Calculated properties

Within TASK, the magnesium nickel oxide MgNiO2 (No. 47) is found to have a net moment of 0.00 μB/atom. Fe3PtNi4 (C2/m) (-1.5% biaxial strain in the (010) plane) was studied in PBEsol, where its net moment equals 1.39 μB/atom. CuFeBi (P4/nmm) (-0.8% uniaxial strain along [001]) was studied in PBEsol+SOC, where its net moment equals 0.80 μB/atom. CaRuO4 (I41/amd) (-2% biaxial strain in the (001) plane) was studied in r2SCAN, where its net moment equals 0.00 μB/atom. Within r2SCAN, MnCo4Ni (P2/m) is found to have a net moment of 1.93 μB/atom. Gd3S2F4 (No. 139) ([001] axis strained uniaxially by -3%) was studied in r2SCAN, where its net moment equals 2.29 μB/atom. Within AM05, the cobalt iridium germanide CoIr2Ge4 (No. 12) is found to have a net moment of 0.05 μB/atom. the Co-Ni-Ga compound Co4Ni3Ga (No. 139) was studied in r2SCAN, where its net moment equals 1.09 μB/atom. NiAlCl6 (C2/m) (+4.5% biaxial strain in the (100) plane, other dimensions held) was studied in HSEsol, where its net moment equals 0.12 μB/atom. Within PBEsol, CoTiF6 (Fm-3m) (on the lattice of MnTiF6) is found to have a net moment of 0.38 μB/atom. Within LDA, the Mn-Ni compound MnNi7 (No. 187) is found to have a net moment of 0.84 μB/atom. Pr2Zr2O5S2 (No. 139) ((001) plane strained biaxially by +3%) was studied in r2SCAN, where its net moment equals 0.36 μB/atom. Within r2SCAN, the Ru-Ag-Cu compound RuAg4Cu5 (No. 156) is found to have a net moment of 0.11 μB/atom. the titanium cobalt germanide TiCoGe (No. 189) was studied in r2SCAN (remark: doubtful: it relaxed to a cell whose proportions differ from the given one's by over 8%), where its net moment equals 0.53 μB/atom. Within r2SCAN, the cadmium lanthanum manganese oxide CdLa2MnO6 (No. 146) (R3-type order, 57% pairs of dissimilar atoms) is found to have a net moment of 0.30 μB/atom. Within HSE06, the barium tantalum chromium oxide Ba3Ta2CrO9 (No. 164) ([0001] axis strained uniaxially by +2%) is found to have a net moment of 0.13 μB/atom.